Formula, Symmetry, System, Theory, Remark, Result
diamond cubic Si, -, "C_{i}–O_{i} complex, net spin 1 μB at charge +1 and 0 μB at charge 0", HISS, "such barriers missed their lab check, and real ones can be far lower", "classical barrier for electron capture at charge state +1 (configuration-coordinate diagram) 1.02 eV; Marcus barrier height for electron trapping at the defect with charge +1 0.96 eV; hole capture barrier Eb (classical, CCD, initial charge state q = 0) 0.49 eV; Marcus barrier for valence-band hole capture by the 0 charge state 0.37 eV"
m-HfO2, -, "point defect Mo_{i}, net spin 1 μB at charge +5 and 2 μB at charge +4", HISS, "the spin is unsure; an unsure charge correction; the host also self-traps holes; such barriers missed their lab check, and real ones can be far lower", "hole capture barrier Eb (classical, CCD, initial charge state q = +4) 0.08 eV; Marcus barrier for valence-band hole capture by the +4 charge state 0.07 eV"
wurtzite GaN, P63mc, "interstitial F, net spin 0 μB at charge +1 and 1 μB at charge 0", DD-r²SCAN, "one charge is never the lowest (negative U); one vibration describes it poorly; such barriers missed their lab check, and real ones can be far lower", "hole capture barrier Eb (classical, CCD, initial charge state q = 0) 0.31 eV"
4H-SiC, No. 186, "point defect Cl_{C}, on the hexagonal site of C, net spin 1 μB at charge 0 and 0 μB at charge -1", r2SCAN meta-GGA, "the carrier changes its orbital on the way; from an extrapolated curve; such barriers missed their lab check, and real ones can be far lower", "hole capture barrier Eb (classical, CCD, initial charge state q = -1) 2.13 eV"
monoclinic ZrO2, -, "point defect Cr_{Zr}, net spin 1 μB at charge +1 and 2 μB at charge 0", HSE06 hybrid DFT, "from an extrapolated curve; such barriers missed their lab check, and real ones can be far lower", classical barrier for electron capture at charge state +1 (configuration-coordinate diagram) 2.34 eV
InGaZnO4, P2/m, "vacancy of Zn, with its cations ordered, net spin 1 μB at charge +1 and 0 μB at charge 0", r2SCAN meta-GGA, "one charge is never the lowest (negative U); from an extrapolated curve; such barriers missed their lab check, and real ones can be far lower", "classical barrier for electron capture at charge state +1 (configuration-coordinate diagram) 0.01 eV; Marcus barrier height for electron trapping at the defect with charge +1 0.06 eV; hole capture barrier Eb (classical, CCD, initial charge state q = 0) 0.07 eV; Marcus barrier for valence-band hole capture by the 0 charge state 0.11 eV"
beta-Si3N4, P63/m, "Si on N's site next to a vacancy of N, on the N site with 3 Si neighbours at a mean 1.73 Å and the N site with 3 Si neighbours at a mean 1.74 Å, net spin 1 μB at charge +1 and 0 μB at charge 0, in a metastable form at charge 0", r2SCAN meta-GGA, "from an extrapolated curve; such barriers missed their lab check, and real ones can be far lower", "hole capture barrier Eb (classical, CCD, initial charge state q = 0) 0.11 eV"
α-quartz SiO2, No. 154, "point defect Ag_{i}, net spin 1 μB at charge +2 and 0 μB at charge +1", r2SCAN meta-GGA, "one charge would lose its carrier to a band; such barriers missed their lab check, and real ones can be far lower", "hole capture barrier Eb (classical, CCD, initial charge state q = +1) 0.46 eV"